{"formula": "stack of MoSe2, MoSe2 and WSe2 (bottom to top) in AbA BcB AbA stacking", "case": "sites lettered from the bottom, anions in capitals, strained to a common lattice", "xc": "rev-vdW-DF2 with spin-orbit coupling", "remark": "not checked against measurements", "layer 2 contribution to the CBM (layers counted from the bottom) [%]": 44, "layer 3 contribution to the CBM (layers counted from the bottom) [%]": 15}